First-principles data

Q: What does r2SCAN shifted to the HSE06 gap give for Sr2BiScO6 (space group R-3, No. 148)?
A: The direct optical absorption onset E_onset at 1 μm⁻¹ is 4.10 eV, the calculated offset of the absorption onset above the band gap is 0.32 eV, the direct optical absorption onset E_onset at 10 μm⁻¹ is 4.44 eV, the α_direct at λ = 589 nm is 0.00 per μm and the photovoltaic efficiency limit of a 0.5 μm film from direct optical transitions is 0.0 %.